DFT results

LaCo2Si (space group R-3m), on the lattice of LaPt2Si by DFT-PBE → net magnetic moment μ 0.5 μ_B/atom